Computed values

BEEF-vdW gives the Sr_Ba defect in K2NiF4-type Ba2ZrO4 (1 out of 10) (remark: doubtful: it includes the strain energy of another functional's geometry) a ΔE_sub of 0.09 eV.